1. amorphous-phase InGaZnO4, In atom (bonded to 5 O at 2.06 to 2.26 Å), pristine, quenched model 8: LAK on r2SCAN geometries (remark: such values missed their lab check, which had only other elements; a learned potential made the glass) ¹¹⁵In quadrupolar coupling constant C_Q -222 MHz